{"compound": "H⁺ fragment ion production via e⁻ + RhH3 → RhH2 + H⁺ + 2e⁻ in the gas phase", "method": "PBE0-D3(BJ)//ωB97X-D3(BJ)", "remark": "not checked against measurements", "thermochemical threshold E_th(0 K) [eV]": 16.37}
{"compound": "cleavage of adsorbed SiIN(C(CH3)(NCH3))(CH3) into surface-bound N,N'-dimethylacetamidinate and SiI on the silicon-terminated (011) face of IrSi (axes chosen so that b < a < c)", "system": "Me-amd: N,N'-dimethylacetamidinate", "method": "rev-vdW-DF2", "remark": "this method missed its lab check", "activation barrier relative to the adsorbed reactant [eV]": 0.71}
{"compound": "indium (In)", "space_group": "#139", "system": "body-centred tetragonal structure, in tension along [100], other stresses relaxed", "method": "r2SCAN", "remark": "this method missed its lab check; in r2SCAN the structure is unstable, or nearly so, even before it's strained; so low a stress is rough, and there may be a later peak; the functionals may not fail in the same way; earlier instabilities weren't tested", "ratio of theoretical strength to Young's modulus (σ_th/E)": 0.012}
{"compound": "CHCCHCCH* → CHCCH* + CHC* on Mo(110)", "method": "optB88-vdW//rev-vdW-DF2", "remark": "not checked against measurements", "Δ_rE for separately adsorbed species [eV]": -0.32}
{"compound": "non-polar orthorhombic (Pbcn) Hf0.5Zr0.5O2 with Mn on 3.12% of the cation sites and compensating vacancies on 1.56% of the O sites", "system": "stress-free, one quasi-random Zr16Hf15MnO63 cell", "method": "HSE06 on r2SCAN+rVV10 geometries", "remark": "not checked against measurements", "HOMO offset relative to the polar orthorhombic Pca2_1 phase, with levels aligned at the anions [eV]": 0.36, "conduction band edge relative to that of the polar Pca21 phase, with levels aligned at the anions [eV]": -0.06}
{"compound": "a-InZnO (In:Zn = 2:1)", "system": "In atom (bonded to 6 O at 2.10 to 2.36 Å), quenched, defect-free, sample ID 2", "method": "HSE06 on r2SCAN geometries", "remark": "such values missed their lab check, which had only other elements; a learned potential made the glass", "¹¹⁵In NMR quadrupolar coupling parameter C_Q [MHz]": 222}
{"compound": "a-In-Ga-Zn-O (In:Ga:Zn = 1:3:6) containing an O_i defect", "system": "peroxide dumbbell when relaxed at charge 0, O–Ga 1.92 Å and O–Zn 2.23 Å at one end, O–Ga 1.92/1.94 Å at the other", "method": "HSE06 (relaxed in HSE06)", "remark": "a learned potential made the glass; not checked against measurements, and a related check on crystals missed; one site in one model", "(2−/0) charge transition level above the VBM [eV]": 1.50}
{"compound": "Si dangling bond back-bonded to three Si atoms near the HfSiO4/Si(001) interface", "system": "0.6 Å into the Si from interface 1, the upper (001) face of Si against HfSiO4, total charge 0, reaction: Si• + H2O → Si-OH + H", "method": "r2SCAN", "remark": "one path at one site in one model; the released atom ends up bonded, not free; an end point may not be fully relaxed; the path dips below its start; the path dips below its end; the reactants have a lower arrangement; the products have a lower arrangement; not checked against measurements", "energy of reaction (final minus initial state) [eV]": 0.09}
{"compound": "the gas-phase dissociative electron attachment e⁻ + SiI(NMe2) → SiI⁻ + NMe2", "method": "ωB97M-V//ωB97X-D3(BJ)", "remark": "not checked against measurements", "thermochemical threshold E_th(0 K) [eV]": 2.54}
{"compound": "normal-density amorphous SiO2 generated by bond switching", "system": "reaction Si-O + NH3 → Si-NH2 + H-O of one molecule with one Si-O bond, attack on Si bonded to 4 O, cleaving one 1.64 Å bond to O that bridges 2 Si at 143°, site chosen for low product energy", "method": "rev-vdW-DF2 on r2SCAN+rVV10 geometries", "remark": "not checked against measurements; the glass is a bond-switching model", "energy of the unreacted molecule adjacent to the bond vs. the isolated molecule and guest-free glass [eV]": -0.41}
{"compound": "SH neutral loss (Ti(SH)2⁻ → Ti(SH)⁻, gas phase)", "method": "ωB97M-V//ωB97X-D3(BJ)", "remark": "not checked against measurements; a ground state's spin is unsure", "D(0 K) [eV]": 4.04}
{"compound": "a shorted capacitor of polar (Pca21) Hf0.5Zr0.5O2 (001) between O-ended IrO2(100) electrodes", "system": "8 cation planes thick, ordered alloy, rutile IrO2 strained to fit the film, abrupt single-domain model, polarization counted from cubic fluorite", "method": "HSE06 band edges on the r2SCAN+rVV10 line-up", "remark": "this method missed its lab check; the film became distorted at an interface", "electron barrier Φ_e at the interface with negative bound polarization charge [eV]": 3.99, "electron Schottky barrier height with polarization pointing toward the interface [eV]": 2.23, "hole Schottky barrier height with polarization pointing away from the interface [eV]": 1.76, "p-type Schottky barrier with polarisation pointing towards the interface [eV]": 3.52}
{"compound": "N vacancy near the interface of Si3N4 on the polar faces of GaN", "system": "Ga-face (0001) GaN/a-Si3N4 interface 1, site 5.5 Å into the Si3N4, bonded to 3 Si", "method": "HSE06", "remark": "one site in one model; includes a wider rearrangement of the stack; the defect moves or rebonds away from this site; not converged with the cell's size; this method missed its lab check; includes rebonding", "total mass-weighted displacement, +1/-1 [amu^½ Å]": 19.2}
{"compound": "hydroxylated (010) surface of β-Ga2O3 with terminal and bridging OH densities of 5.8 and 5.8 nm⁻², respectively", "system": "reaction O-H* + InEt3 → O-InEt2* + C2H6 (first ligand exchange), 1.37 nm² surface cell", "method": "r2SCAN+rVV10", "remark": "this method missed its lab check on barriers", "forward reaction barrier from the adsorbed state [eV]": 0.51, "ΔE‡ measured from the infinitely separated reactants [eV]": -0.82, "E_b,rev referenced to the adsorbed products [eV]": 1.62, "overall reaction barrier, maximum energy rise from any state to a subsequent state, including product desorption [eV]": 0.51}
{"compound": "HfO2 (polar orthorhombic Pca2₁) doped with Er on 12.5% of the cation sublattice and charge-balanced by vacancies on 3.12% of O sites", "system": "fully relaxed Hf28Er4O62 supercell, one special quasi-random structure", "method": "LDA", "remark": "not checked against measurements", "cell length a [angstrom]": 5.185, "b-axis lattice parameter [angstrom]": 5.013, "c-axis lattice constant [angstrom]": 5.057}
{"compound": "otherwise H-covered 4H-SiC(0001) with bilayer steps", "system": "reaction SiH3CH3(g) → SiH2CH3* + H* (dissociative adsorption; SiH2CH3 goes to the C atom and H to the Si atom) at an atom of a step's edge and a top atom bonded to it (bare C and bare Si), 2.62 nm² cell", "method": "transition-state theory on r2SCAN+rVV10", "remark": "this method missed its lab check on barriers", "base-10 logarithm of the per-site rate (s⁻¹, per free site) of barrier crossing from the gas at 1 Torr and 1100 °C": 2.6, "base-10 logarithm of the per-site rate (s⁻¹, per free site) of barrier crossing from the gas at 1 Torr and 1350 °C": 2.5, "base-10 logarithm of the per-site rate (s⁻¹, per free site) of barrier crossing from the gas at 1 Torr and 1600 °C": 2.5, "log10 of the surface reaction rate constant in s⁻¹, starting from the adsorbed state, at 1100 °C": 10.8, "log10 of the surface reaction rate constant in s⁻¹, starting from the adsorbed state, at 1350 °C": 10.9, "log10 of the surface reaction rate constant in s⁻¹, starting from the adsorbed state, at 1600 °C": 11.1}
{"compound": "lithium–manganese neutral-atom pair in isolation", "system": "pair energy minus the sum of the isolated-atom energies, lowest state found", "method": "scalar-relativistic CCSD(T)", "remark": "not checked against measurements; less sure, as one determinant describes the pair poorly", "pair interaction energy at an interatomic distance of 1.3 Å [eV]": 6.424, "pair interaction energy at an interatomic distance of 1.4 Å [eV]": 4.899, "pair interaction energy at an interatomic distance of 1.5 Å [eV]": 3.797, "pair interaction energy at an interatomic distance of 1.6 Å [eV]": 2.960}
{"compound": "CH3NCH2 adsorbed on the N-terminated (10-11) surface of ε-TaN", "method": "r2SCAN+rVV10//rev-vdW-DF2", "remark": "the same calculation in rev-vdW-DF2 missed its lab check on binding energies", "harmonic-oscillator adsorption free energy at 10 Pa, 200 °C [eV]": -2.21, "harmonic-oscillator adsorption free energy at 10 Pa, 300 °C [eV]": -1.94, "harmonic-oscillator adsorption free energy at 10 Pa, 400 °C [eV]": -1.66}
{"compound": "gaseous Mo(C4H6)⁺", "system": "quartet, cation of: (butadiene)molybdenum", "method": "ωB97X-D3(BJ)", "energy of zero-point vibrations [eV]": 2.390}
{"compound": "amorphous Al2O3 surface with an OH density of 7.2 nm⁻²", "system": "MoOF4 adsorbed on a full inhibitor layer of acetylacetone (enol) (bound by Hacac + OH* → C5H7O2* + H2O; 3.6 per nm²), less one molecule per cell,, 1.11 nm² supercell", "method": "HSE06-D3(BJ)//r2SCAN+rVV10", "remark": "not checked against measurements; one patch of a glass that a learned potential made; the slab has a lower form", "non-dissociative adsorption energy (negative if bound) [eV]": -1.16}
{"compound": "hydroxylated monoclinic ZrO2(-111), with 4.5 bridging OH per nm²", "system": "reaction O-H* + HfCp(OMe)3 → O-Hf(C5H5)(OMe)2* + MeOH (HfCp(OMe)3 = (cyclopentadienyl)trimethoxohafnium), 1.33 nm² cell, gas at 10 Pa", "method": "transition-state theory on optB88-vdW//r2SCAN+rVV10", "remark": "r2SCAN+rVV10 missed its lab check on sticking probabilities; a lower path may exist; includes a rearrangement of the surface; with estimated vibrations", "log10(k/s⁻¹) from the adsorbed state at 250 °C": 2.1}
{"compound": "AlClI2 adsorbed on the (110) facet of Al3Ta with Al as the terminating layer", "method": "optB88-vdW//rev-vdW-DF2", "remark": "the same calculation in rev-vdW-DF2 missed its lab check on binding energies", "harmonic-oscillator adsorption free energy at 10 Pa, 200 °C [eV]": -1.15, "harmonic-oscillator adsorption free energy at 10 Pa, 300 °C [eV]": -0.87, "harmonic-oscillator adsorption free energy at 10 Pa, 400 °C [eV]": -0.60}
{"compound": "otherwise H-covered Si(001)-2×1", "system": "band of the Ge-H stretch of GeH2 bonded to two Si (the lower in wavenumber of 2 such; one mode per cell) at the reacting site before the step Cl* + H* → HCl(g) (with both atoms from the first of two neighbouring top atoms that aren't dimerised (SiH-Cl and GeH-H); each site atom also has an outer H), 2.4 nm² cell", "method": "PBEsol", "remark": "not checked against measurements", "IR intensity per cell from the dynamic dipole normal to the surface [km/mol]": 5.3}
{"compound": "clean GaAs(001)-c(4×4)β", "system": "reaction H2(g) → H* + H* (dissociative adsorption) at the two atoms of one dimer (bare As and bare As), the dimer is the middle one of its block, 1.28 nm² cell", "method": "HSE06-D3(BJ)//r2SCAN+rVV10", "remark": "r2SCAN+rVV10 missed its lab check on barriers; other bonds change too", "energy barrier of the reverse step [eV]": 1.02}
{"compound": "iPrOH adsorbed on bare Ru(0001)", "system": "coverage 0.99 per nm², intact", "method": "vdW-DF2", "remark": "the same calculation in r2SCAN+rVV10 missed its lab check", "adsorbate binding energy E_b (more negative = stronger binding) [eV]": -0.68}
{"compound": "gaseous Mo(EtCp)(CO)(NO)", "system": "name: carbonyl(ethylcyclopentadienyl)(nitrosyl)molybdenum", "method": "B2GP-PLYP-D3(BJ)//ωB97X-D3(BJ)", "remark": "not checked against measurements; spin-contaminated", "vertical electron affinity [eV]": 0.61, "EA_adiab [eV]": 0.95, "VDE of the anion [eV]": 2.34}
{"compound": "regular O site near the interface between amorphous In2O3 and amorphous HfO2 on top of it", "system": "1.7 Å into the amorphous HfO2 from interface 2, total charge +1, reaction: O-H → H on another O, sought towards the channel's middle", "method": "HSE06", "remark": "one path at one site in one model; the products have a lower arrangement; not checked against measurements", "E_TS − E_FS [eV]": 0.07, "energy of reaction (final minus initial state) [eV]": 0.05}
{"compound": "gas-phase reaction AlCl2(OiPr) → AlCl2 + OiPr", "method": "a collision-limit estimate on PBE0-D3(BJ)", "remark": "not checked against measurements", "common logarithm of an upper bound on the high-pressure-limit rate constant in s⁻¹ at 200 °C": -30.1, "common logarithm of an upper bound on the high-pressure-limit rate constant in s⁻¹ at 300 °C": -21.4, "common logarithm of an upper bound on the high-pressure-limit rate constant in s⁻¹ at 400 °C": -15.2}
{"compound": "MnP-type rhodium silicide", "method": "optB88-vdW//rev-vdW-DF2", "remark": "not checked against measurements", "harmonic formation free energy at 200 °C [eV per atom]": -0.715, "harmonic formation free energy at 300 °C [eV per atom]": -0.715, "harmonic formation free energy at 400 °C [eV per atom]": -0.715}
{"compound": "clean RuAl(110)", "system": "O atom (in O3Ru; bonded to Ru) of reacted RuO4 (split into O2Ru (on Al and Ru) and 2 × O (on Al and Ru)), surface coverage 1.00 nm⁻²", "method": "r2SCAN ΔSCF on r2SCAN+rVV10 geometries", "remark": "its lab check passed, but had no case like this; other products may be lower", "O 1s core-level binding energy relative to E_F (calibrated against one experimental peak) [eV]": 529.20}
{"compound": "pristine bixbyite In2O3(111)", "system": "etch step HCl(g) → Cl (on 2 In) + H (on 1 O) (HCl splitting its H-Cl bond, starting over In and O), 1.78 nm² surface cell", "method": "rev-vdW-DF2//r2SCAN+rVV10", "remark": "not checked against measurements", "product energy relative to the separated reactants [eV]": -2.46}
{"compound": "gas-phase dissociative ionization e⁻ + Ga(OEt)3 → Ga(OEt)2⁺ + OEt + 2 e⁻", "method": "PBE0-D3(BJ)//ωB97X-D3(BJ)", "remark": "not checked against measurements; a structure keeps a stray imaginary mode", "thermochemical threshold E_th(0 K) [eV]": 10.48}